Calculated properties

Compound	Space group	Functional	B_0 [GPa]
TiNi8Ga3	P2/m	DFT-r2SCAN	196